Computed values

formula	symmetry	case	theory	result
AuV₅	Cmmm, no. 65	-	DFT-PBEsol	electronic DOS in a window of about ±0.2 eV centered on the Fermi energy 0.939 states/eV per atom; GH 77.72 GPa; E_VRH 206.8 GPa; Voigt-Reuss-Hill Poisson ratio ν_VRH 0.330; vL (polycrystal) 5.761 km s⁻¹; aggregate shear-wave velocity VS 2.901 km s⁻¹
Ba2CoAgC	P4/mmm	at 6 GPa	vdW-DF2	electronic DOS in a window of about ±0.2 eV centered on the Fermi energy 0.609 states/eV per atom
ZnCo₂Ge₂	P3̄m1, no. 164	-	SCAN	electronic DOS in a window of about ±0.2 eV centered on the Fermi energy 0.592 states/eV per atom
Ga₂Sc₂La	I4/mmm, no. 139	-	DFT-r2SCAN	electronic DOS in a window of about ±0.2 eV centered on the Fermi energy 0.717 states/eV per atom; polarization-averaged intraband plasma energy 3.026 eV; unscreened plasma energy in the basal plane 2.673 eV; intraband plasma energy for polarisation parallel to the c axis 3.632 eV; orientationally averaged ρλ figure of merit 23.92 10⁻¹⁶ Ω m²; ab-plane ρ × λ 29.41 10⁻¹⁶ Ω m²
Rh₄W	I4/m, no. 87	in the unit cell of CrRh₄	rMS-RPBEl	electronic DOS in a window of about ±0.2 eV centered on the Fermi energy 1.065 states/eV per atom
Nb₃Si₅As	C2, no. 5	-	DFT-PBEsol	electronic DOS in a window of about ±0.2 eV centered on the Fermi energy 0.323 states/eV per atom; GH 141.9 GPa; E_VRH 337.6 GPa; Voigt-Reuss-Hill Poisson ratio ν_VRH 0.190; vL (polycrystal) 7.707 km s⁻¹; aggregate shear-wave velocity VS 4.770 km s⁻¹
SnHfSe₂Te₂	P3̄m1, no. 164	-1.2% strain applied along the [0001] axis	HSE12s	electronic DOS in a window of about ±0.2 eV centered on the Fermi energy 0.117 states/eV per atom
In₂Cu₃	P3̄m1, no. 164	-	r2SCAN+SOC	electronic DOS in a window of about ±0.2 eV centered on the Fermi energy 0.231 states/eV per atom